Computed values

| crystal | system | functional | vacuum work function [eV] |
|---|---|---|---|
| RhCo2 | (001) film, about 12 Å thick ({110} on the underlying cubic axes) | PBE | 4.42 |